Computed values

Crystal	Case	Theory	Remark	Calculated centroid of the third-lowest majority-spin gap impurity band relative to E_VBM [eV]	Calculated bottom of the third-lowest majority-spin impurity band in the gap (above the valence band edge) [eV]	Calculated top of the third-lowest majority-spin impurity band in the gap (above the valence band edge) [eV]	Filling of the third-lowest majority-spin impurity band in the gap [%]	Share on Te of the third-lowest majority-spin impurity band in the gap [%]	Share on Te's neighbors of the third-lowest majority-spin impurity band in the gap [%]
hexagonal AlN (P63mc) with Te substituting for 6.25% of the N atoms (3.0×10²¹ cm⁻³)	periodically repeated neutral dopants, lattice constants fixed at the undoped r2SCAN values, no SOC	DFT-r2SCAN	not checked against measurements; the structure may be peculiar to so small a cell	2.19	1.68	2.43	100	2.0	37